We ran GGA-PBEsol on a neutral Al interstitial (Al_i) in Ga3Al3P5Sb (Cm) (36-atom cell, from the pure elements) and found that its defect formation energy is 2.87 eV.